Formula  Space group  Method  Remark  Direct-transition absorption onset at α = 1 × 10⁴ cm⁻¹ [eV]  Calculated optical absorption onset relative to Eg [eV]  Direct-transition absorption onset at α = 10 × 10⁴ cm⁻¹ [eV]  Optical absorption coefficient for vertical transitions at a wavelength of 589 nm [per μm]  Ideal solar cell efficiency for a 0.5 μm thick absorber with direct absorption only [%]
BaCo3V2O8(OH)2  R-3m  r2SCAN+U shifted to the HSE06 gap  -  3.90  0.09  4.06  0.00  0.1
NaCuMgS2  P2/c  r2SCAN shifted to the HSE06 gap  -  3.97  0.39  4.37  0.00  0.0
C10H18F6N4Si  P21/c  r2SCAN+rVV10 shifted to the HSE06 gap  -  5.88  0.06  5.94  0.00  0.0
NdSb5O12  R-3m  r2SCAN shifted to the HSE06 gap  4f levels left out  4.93  0.25  4.93  0.00  0.0